When CdPbS2 (100) (space group #31) (5.8 Å film) is calculated with LDA, the VBM depth below vacuum is 5.25 eV.
When PbMgLi2 (0001) (space group #194) (17.3 Å film) is calculated with r2SCAN+D3(BJ) (remark: doubtful: it includes the strain energy of another functional's geometry), the surface formation energy is 0.46 J m-2.